compound  system  functional  average DOS within approximately ±0.2 eV of the Fermi level [states/eV per atom]
cubic Rb3Bi(110)  15.8-Å-thick slab  r2SCAN+SOC  0.468